Computed values

Crystal	Space group	Case	Method	Remark	Result
cubic IrAl	Pm-3m, cubic	vacancy-mediated Li diffusion, substitutional on the Al site, paired with V_Al	DFT (r2SCAN)	this method missed its lab check; the ideal crystal is unstable in this method; may not be converged with the cell's size; an upper bound	activation energy for diffusion with a frozen-in vacancy concentration 2.97 eV
amorphous Ga-Zn oxide (Ga:Zn = 1:5)	-	Zn atom (bonded to 4 O; 3.19 Å from the defect) at an O vacancy (charge +2; the missing O was bonded to 5 Zn; nearest metals Zn at 2.3 Å, Zn at 2.3 Å, Zn at 2.4 Å, Zn at 2.6 Å and Zn at 2.7 Å)	DFT (r2SCAN)	such values missed their lab check; a learned potential made the glass; includes a lasting rearrangement of the glass	QCC C_Q for Zn-67 31.1 MHz; asymmetry parameter η of the electric field gradient tensor 0.32
corundum (aluminum oxide)	-	substitutional Na on the Al site, charge +1, spin 3/2, about C3 symmetry, nucleus: Al with 6 O at 1.83 to 2.00 Å, 1.86 Å from the atom with the most spin, mean of 3 alike	hybrid DFT (HSE06)	the ground state is unsure; the isotropic part lacks core polarization	isotropic component of the aluminum-27 hyperfine interaction -5.52 MHz; ²⁷Al dipolar hyperfine coupling b (A_∥ = a_iso + 2b) 0.32 MHz
cubic molybdenum	Im-3m, cubic	interstitial B paired with interstitial O, supercell of 108 sites, pair distance 2.92 Å, 1 shared host neighbour, B with 6 and O with 5 neighbouring Mo	DFT (r2SCAN)	-	relaxation volume change ΔV_rel on pairing -0.5 Å3; greatest distance moved by a host atom 0.45 angstrom; QTAIM atomic charge q(B) -1.00 e; d_min(B-Mo) 2.01 angstrom; QTAIM atomic charge q(O) -1.25 e; d_min(O-Mo) 1.96 angstrom
SiH3* on TaSi2(10-12) (Si-terminated) with 7.9 Br per nm² pre-adsorbed	-	slab cell with a surface area of 1.53 nm²	rev-vdW-DF2	the surface itself rearranges; an adsorbed state may be short-lived; the layer has a lower arrangement that the search missed; may include a further rebuilding of the surface	d_min(Si_ads-Si_surf) 2.40 angstrom; r(Si–H) within the adsorbate 1.49 angstrom
diffusion of Cu along the fcc Al Σ5 (310)[001] symmetric tilt GB	-	-	DFT (r2SCAN)	this method missed its lab check	energy of substitutional Cu relative to the lowest-energy Cu configuration there 0.11 eV; energy of the Cu–vacancy complex on Al sites above the most stable Cu configuration there 0.52 eV; energy of the Cu interstitial/interstitialcy relative to the lowest-energy Cu configuration there 0.00 eV
gaseous YCl3(py)	-	name: trichloro(pyridine)yttrium	binary-encounter-Bethe (BEB) theory on G0W0 levels//ωB97X-D3(BJ)	not checked against measurements	σ_ion (total, electron impact, 100 eV) 26.4 Å²; σ_ion (total, electron impact, 200 eV) 20.6 Å²; σ_ion (total, electron impact, 500 eV) 11.9 Å²; σ_ion (total, electron impact, 1000 eV) 7.20 Å²
InAlP2 (space group P-4m2) in which C replaces 6.25% of the In atoms (6.8×10²⁰ cm⁻³)	-	ordered alloy host, neutral dopants in a periodic supercell, lattice fixed at undoped r2SCAN values, C_s site, without spin-orbit coupling	DFT (r2SCAN)	not checked against measurements; another form is close in energy, and other methods may prefer it	height of the conduction valley at 0.21 of the Γ-to-Z distance above the conduction band minimum in the pristine host 0.134 eV; R-valley energy referenced to the CBM in the undoped host 0.267 eV; change on doping of the conduction-band valley energy at R relative to E_C -0.321 eV
unpassivated (110) face of rutile-structured SnO2	-	ordered monolayer of the carboxylic acid C13H23F3O2 (R-COOH → RCOO* + H*, R = 12,12,12-trifluorododecyl, H* on a surface anion), areal density 4.66 nm⁻², 2-molecule supercell	rev-vdW-DF2	not checked against measurements; sensitive to the slab's thickness; not every molecule is bonded to the surface; protons moved, so the layer isn't quite the equation's product	monolayer formation energy per molecule from the uncoated substrate and the vapor (negative values favorable) -2.74 eV; monolayer formation energy per unit area from the uncoated surface and the gas (negative if favourable) -12.8 eV/nm²
SiH3SiHSiH2 adsorbed on Co/Si-terminated CoSi2(110)	-	-	optB88-vdW//rev-vdW-DF2	the same calculation in rev-vdW-DF2 missed its lab check; some starts fell apart, so it may be short-lived	formation energy relative to SiH4(g) and H2(g) -1.51 eV
the reaction IrH(PF3)4* → Ir(PF3)4* + H* on Ir(111) precovered with 5.6 CO per nm²	-	1.61 nm² cell	harmonic transition-state theory on optB88-vdW//rev-vdW-DF2	the same calculation in rev-vdW-DF2 missed its lab check on clean surfaces' barriers; an adsorbed state may be short-lived; the barrier may be too high, as the path starts above the reactants' lowest state; may be too fast, as any rise to the separated fragments isn't counted	log10 of the rate constant of the forward reaction in s⁻¹ at 200 °C 0.1; log10 of the rate constant of the forward reaction in s⁻¹ at 300 °C 2.2; log10 of the rate constant of the forward reaction in s⁻¹ at 400 °C 3.7
Cl loss from SiH3Cl* to give SiH3* and Cl* on the Si-terminated (111) facet of NiSi2 already carrying 15.6 Si adatoms per nm²	-	slab cell with a surface area of 1.15 nm²	optB88-vdW//rev-vdW-DF2	the same calculation in rev-vdW-DF2 missed its lab check on clean surfaces' barriers	activation barrier relative to the adsorbed reactant 0.75 eV; transition-state energy relative to the gas-phase reactant 0.43 eV; E_TS(covered) − E_TS(clean), both relative to the gas phase 0.18 eV
hexagonal gallium(III) nitride	-	complex formed by substitutional F on the N site and substitutional Mn on the Ga site, spin magnetic moments of 4 and 5 μB in charge states 0 and -1, respectively	DD-r2SCAN	one charge is never the lowest (negative U); may be a broken-symmetry spin state; it has rearranged away from the named sites; from an extrapolated curve; such barriers missed their lab check, and real ones can be far lower	electron capture barrier from Marcus theory (initial charge state 0) 0.09 eV; E_b (Marcus), hole capture, q = -1 0.89 eV
hydroxylated m-ZrO2(-111) slab with 4.5 bridge-bonded OH per nm² of surface	-	surface O atom (bonded to H and Zr, and to Si of the adsorbate; donating an H bond to Cl; 0.9 Å above the adsorbate-free surface's top heavy atom) beside intact adsorbed Si2Cl6, at a coverage of 0.75/nm²	HSE06 ΔSCF on r2SCAN+rVV10 geometries	its lab check passed, but had no case like this; partly dissociated, with a bond stretched by over 18%; a bond of the surface opens	E_B(O 1s) (adsorbate-free surface E_vac = 0, calibrated to one experimental line) 536.92 eV; O 1s core-level shift with respect to the substrate line 2.29 eV
amorphous phase of In-Ga-Zn-O with 2:1:3 cation stoichiometry	-	O atom (neighbours In at 2.06 Å (which has 6 O), In at 2.09 Å (6 O), In at 2.16 Å (6 O); 3.84 Å from the defect) at an O vacancy holding one H (charge -1; as H on metal; the missing O was bonded to 1 In and 3 Zn; nearest metals In at 1.6 Å, Zn at 2.0 Å, Zn at 2.0 Å, Zn at 2.2 Å and Zn at 3.1 Å)	LAK ΔSCF on r2SCAN geometries	not checked against measurements; a learned potential made the glass; it may ionize in a larger cell; metals trap two of the electrons, and in HSE06 such forms are almost never as stable as charge +1; without the cell's charged background, about 0.2 eV higher per unit of positive charge	ΔBE(O 1s) relative to the O mean in the defect-free film -0.96 eV
2H-MoS2 (space group P63/mmc) with Ru replacing 4.17% of the Mo atoms (7.7×10²⁰ cm⁻³)	-	bulk, supercell with neutral dopants, fixed undoped r2SCAN+rVV10 lattice, Wyckoff site symmetry mm2, spin-orbit coupling omitted	LAK on r2SCAN+rVV10 geometries	not checked against measurements; another form is close in energy, and other methods may prefer it; the valence band edge is ill-defined	doping shift ΔE_v of the lowest-energy component of the split VB edge -0.120 eV; share of the valence-band-edge spectral weight in the lowest split level 70 %; shift caused by doping in the second lowest of the levels split from the top of the valence band 0.142 eV; spectral weight carried by the second-lowest component of the split valence band maximum 25 %
Al substituting for Ru at the coincidence interface of RuAl(110) with Si-terminated 3C-SiC(111)	-	substituting for Ru 3.2 Å from the interface plane, one antisite atom per 1.64 nm², matched at 13:20 surface cells, rotated by 16.1°, SiC strained by 0.8% and -1.3%	DFT (r2SCAN)	not checked against measurements; an idealized interface, with no sites tried inside the SiC; the host has moments that may be an artifact	E_seg vs. substitutional solute in bulk RuAl (E_seg < 0: segregation favored) -0.08 eV
B at the Σ13 (431)[-111] STGB in bcc W	-	Γ = 1/1.02 atoms/nm²	RPBE	only its sign in r2SCAN was checked against measurements	Rice-Wang strengthening energy per solute atom (positive = strengthening, negative = embrittling), solute left at its as-cleaved site 0.65 eV
SnF4 bulk	I4/mmm	etch reaction SnF4(s) + 2 CH3COOH(g) → SnF2(CH3COO)2(g) + 2 HF(g)	RPBE//r2SCAN+rVV10	only r2SCAN+rVV10 has a lab check's verdict	overall energy of reaction per atom etched 0.04 eV
grain-boundary diffusion of In along the (10-12)[1-210] symmetric tilt boundary of hcp Ru	-	-	DFT (PBEsol)	the same calculation in r2SCAN missed its lab check	solute segregation energy from the preferred site in bulk ruthenium (negative for binding) -0.70 eV
amorphous indium-gallium oxide (3:1 In:Ga)	-	O atom (bonded to 2 In and 1 Ga; 2.82 Å from the defect) at an O vacancy (charge +2; the missing O was bonded to 3 In; nearest metals In at 2.2 Å, In at 2.3 Å, In at 2.4 Å, Ga at 3.6 Å and Ga at 3.8 Å)	DFT (r2SCAN)	such values missed their lab check; a learned potential made the glass; includes a lasting rearrangement of the glass	¹⁷O quadrupolar coupling constant C_Q 6.39 MHz; asymmetry parameter η of the electric field gradient tensor 0.31
zinc-blende GaP	F-43m	Pt on Ga's site, in its lowest form at each charge	DFT (r2SCAN)	the spin is unsure; not checked against measurements	relaxation volume (charge state +1, electron reservoir at the VBM) -1.5 Å3; ΔV_rel (q = +1, E_F = E_C) -4.6 Å3; minimum dE_f/dε over defect orientations for biaxial tensile strain in the (001) plane, q = +1, E_F at the VBM -53 meV/%; largest (most positive) strain derivative of the formation energy among defect orientations, (001) biaxial tension, charge state +1, Fermi level at the valence band maximum 134 meV/%; strain derivative of the defect formation energy for uniaxial stress along [110] (tensile strain positive), charge state +1, E_F at the VBM, minimum over defect orientations -26 meV/%; formation energy change per unit tensile strain under [110] uniaxial stress, highest value over orientations, q = +1, E_F at the valence band maximum 66 meV/%
Zn-doped 4H-SiC (P6₃mc, 1.3×10²¹ cm⁻³, 2.78% of C sites substituted)	-	uncharged dopants in a regular array, each on a hexagonal site next to 4 silicon atoms, r2SCAN lattice as before doping, 3m symmetry at the dopant, SOC ignored	TASK on r2SCAN geometries	not checked against measurements; another form is close in energy, and other methods may prefer it	net magnetic moment per dopant 0.22 μ_B; atom-resolved magnetic moment M(Zn) 0.04 μ_B; moment carried by the atoms neighbouring zinc 0.05 μ_B
gaseous NHCl2	-	name: dichloroamine	G0W0@ωB97X-D3(BJ)//ωB97X-D3(BJ)	not checked against measurements	BE of occupied level 7 (levels counted from the highest, degeneracies grouped) 23.5 eV; BE of occupied level 8 (levels counted from the highest, degeneracies grouped) 26.3 eV; BE of occupied level 9 (levels counted from the highest, degeneracies grouped) 30.7 eV
gas-phase protolysis Pt(CH3)CpCl2 + HCl → PtCpCl3 + CH4	-	-	transition-state theory with Eckart tunneling on ωB97M-V//ωB97X-D3(BJ)	this method missed its lab check on rates	base-10 logarithm of the limiting high-pressure rate constant k_∞ in cm³ molecule⁻¹ s⁻¹ at 100 °C -36.4; base-10 logarithm of the limiting high-pressure rate constant k_∞ in cm³ molecule⁻¹ s⁻¹ at 200 °C -31.4; base-10 logarithm of the limiting high-pressure rate constant k_∞ in cm³ molecule⁻¹ s⁻¹ at 300 °C -28.1; base-10 logarithm of the limiting high-pressure rate constant k_∞ in cm³ molecule⁻¹ s⁻¹ at 400 °C -25.8
2H-MoSe2 (space group P63/mmc) with Ti replacing 4.17% of the Mo atoms (6.7×10²⁰ cm⁻³)	-	bulk layered material, ordered neutral dopants, lattice constants fixed at pristine r2SCAN+rVV10 values, SOC neglected	HSE06 on r2SCAN+rVV10 geometries	not checked against measurements; its carriers are neither clearly free nor bound; the valence band edge is ill-defined	theoretical VBM-referenced mean energy of the in-gap impurity band (IB) 0.14 eV; theoretical E_min − E_VBM for the impurity band in the gap 0.10 eV; theoretical energy above the VBM of the top of the impurity band in the bandgap 0.25 eV; electron filling of the in-gap dopant band 3 %; degree of localisation on Ti of the impurity band in the gap 12 %; contribution of the atoms neighboring Ti to the in-gap impurity band 10 %
bare Cu2O(111)	-	C atom (bonded to 3 H and O) of intact adsorbed MeOH, coverage 0.81 per nm²	r2SCAN on r2SCAN+rVV10 geometries	another termination may be more stable; the surface is metastable, as it has a lower form; includes a rearrangement of the slab	ground-state Bader charge of C 0.42 e
single Ag atom adsorbed on clean InAs(110)	-	-	transition-state theory on rev-vdW-DF2 with r2SCAN+rVV10's prefactor	the same calculation in r2SCAN+rVV10 missed its lab check on barriers; only a scale, as the barrier is under 3 kT	single-path hopping rate in the most favourable direction at 400 °C 1.2e+11 s⁻¹
monoclinic hafnia	-	complex formed by substitutional La on the Hf site and substitutional Nb on the Hf site, charge +2, spin 1, about C1 symmetry, nucleus: Hf with 7 O at 2.02 to 2.51 Å, 6.39 Å from the atom with the most spin	hybrid DFT (HSE06)	-	spin-up minus spin-down electron count in the atom's Voronoi cell -0.014 electrons; s-orbital spin population in the atom's PAW sphere -0.001 electrons; p contribution to the site's PAW-sphere spin magnetisation -0.001 electrons; N_d↑ − N_d↓ in the atom's PAW sphere -0.013 electrons
the reaction Hf(NH2)Cp2* → HfCp2* + NH2* on Hf/N-terminated HfN(100)	-	-	optB88-vdW//rev-vdW-DF2	the same calculation in rev-vdW-DF2 missed its lab check	activation barrier relative to the adsorbed reactant 1.15 eV
N2H4* dissociation to 2 NH2* on the Rh(211) surface covered with 2.8 CH2CHCH2 per nm²	-	slab cell with a surface area of 1.07 nm²	r2SCAN+rVV10//rev-vdW-DF2	the same calculation in rev-vdW-DF2 missed its lab check on clean surfaces' barriers; any barrier to entering the layer is left out; the slab's lower magnetic state isn't used	transition-state energy relative to the gas-phase reactant -0.92 eV
cubic gallium antimonide	-	Al in an interstitial position, charge state +1, free-carrier scattering neglected, defect concentration 1 × 10²⁰ cm⁻³	r2SCAN + T-matrix and Boltzmann transport	this method missed its lab check on dopants that give free carriers; the defect's scattering is probably a little low	κ_L at 200 K 28.6 W/m·K; κ_L at 400 K 16.2 W/m·K; κ_L at 600 K 11.2 W/m·K